tetragonal Ca2CuN2Ni (space group P4_2/mnm), double counting: fixed, bands: pbesol, kelvin: 600
functional: PBEsol+DMFT at 600 K with a fixed double counting, paramagnetic
paramagnet's gap by DMFT: 0.3 eV
paramagnet's largest lasting local moment along one axis by DMFT: 0.78 μB
largest instantaneous local moment along one axis by DMFT: 1.09 μB

Ru3H (space group P-3m1)
functional: DFT (r2SCAN)
formation energy: 0.12 eV per atom

orthorhombic GeMnN2
functional: DFT (r2SCAN)
net magnetic moment: 0.00 μB per atom

tetragonal CuInTe4Zr (space group P4_122)
functional: r2SCAN+rVV10
formation energy: -0.56 eV per atom

monoclinic Au2Te6U (space group P2_1/m)
functional: r2SCAN+rVV10
volume: 29.0 Å³ per atom

monoclinic Al3Ca2Mn (space group C2), double counting: fixed, bands: pbesol, kelvin: 600
functional: PBEsol+DMFT at 600 K with a fixed double counting
magnetic ions' share of the states at the poorer edge of the gap by DMFT, taken as 0 if there is no gap or a wide band sets it: 0.00 %
mean lasting moment of the Mn atoms by DMFT: 3.60 μB

tetragonal Hg4NiPd5 (space group P4/mmm), double counting: fixed, bands: r2scan, kelvin: 600
functional: r2SCAN+DMFT at 600 K with a fixed double counting
magnetic ions' share of the states at the poorer edge of the gap by DMFT, taken as 0 if there is no gap or a wide band sets it: 0.00 %

monoclinic Ag2F6Na (space group C2/c)
functional: DFT (r2SCAN)
net magnetic moment: 0.00 μB per atom

Nb2V4InSn (space group Amm2), (100) surface
functional: DFT (r2SCAN)
surface energy: 1.84 J/m²

tetragonal GeIn2MgN4 (space group I-42m)
functional: DFT (r2SCAN)
formation energy: -0.38 eV per atom

Ni2CuC2 (space group R-3m)
functional: DFT (r2SCAN)
largest atomic moment: 0.80 μB
magnetisation: 0.00 T
size of the spin polarisation at Fermi level: 0.00 %
lead of parallel spins over the best other order: -8 meV per magnetic atom

hexagonal Ca4H14Mg3 (space group P-62m)
functional: DFT (r2SCAN)
bulk modulus: 50 GPa

Cu18Zn2O15 (space group C2)
functional: r2SCAN+rVV10
largest atomic moment: 0.59 μB
magnetisation: 0.00 T
lead of parallel spins over the best other order: -25 meV per magnetic atom

monoclinic O3SiZn (space group Cm)
functional: hybrid DFT (HSE06)
calculated least direct gap: 5.29 eV

triclinic Mg3P2Se2Sn (space group P1)
functional: r2SCAN+rVV10
net magnetic moment: 0.00 μB per atom

monoclinic CuF4Sc2Te2 (space group C2/m)
functional: r2SCAN+rVV10
volume: 20.1 Å³ per atom

Ba8Ta9O27 (space group P4/mmm)
functional: DFT (r2SCAN)
net magnetic moment: 0.00 μB per atom

monoclinic As3ScW (space group P2_1/m)
functional: r2SCAN+rVV10
formation energy: -0.60 eV per atom

orthorhombic O4SnTi (space group Cmmm)
functional: hybrid DFT (HSE06)
calculated least direct gap: 3.40 eV

BiTi2O5 (space group P-1)
functional: r2SCAN+U+rVV10
formation energy: -2.73 eV per atom

monoclinic CaCu2O3 (space group C2/c)
functional: r2SCAN+U
formation energy: -1.61 eV per atom

triclinic B18Bi4S17Se (space group P1)
functional: r2SCAN+rVV10
net magnetic moment: 0.00 μB per atom

trigonal Mg3O2S (space group P3)
functional: r2SCAN+rVV10
formation energy: -2.47 eV per atom

InSnBSe5 (space group R3m)
functional: r2SCAN+rVV10
volume: 23.6 Å³ per atom

tetragonal CoS (space group P4/nmm), (001) slab
functional: r2SCAN+rVV10
surface energy: 0.24 J/m²

orthorhombic CoO6Pr3 (space group Cmc2_1), double counting: following, kelvin: 600
functional: PBEsol+DMFT at 600 K
remark: 4f levels left out
magnetic ions' share of the states at the poorer edge of that gap: 80 %

cubic BaO3Zr
functional: diffusion Monte Carlo on cohesion (with LDA's fixed nodes, against r2SCAN)
correction by diffusion Monte Carlo to the cohesive energy: 0.02 eV per atom

XeBr2 (space group Imma)
functional: r2SCAN+rVV10
calculated least direct gap: 1.98 eV

BiFe3O6 (space group P63/mcm)
functional: r2SCAN+U+rVV10
formation energy: -1.30 eV per atom

hexagonal CoFe2Sb3 (space group P6_3/mmc)
functional: DFT (r2SCAN)
shear modulus: 56 GPa
Young's modulus: 138 GPa

triclinic Fe13Si2 (space group P-1)
functional: DFT (r2SCAN)
bulk modulus: 167 GPa

rhombohedral CrO3W (space group R-3), (0001) slab
functional: r2SCAN+U
surface energy: 1.87 J/m²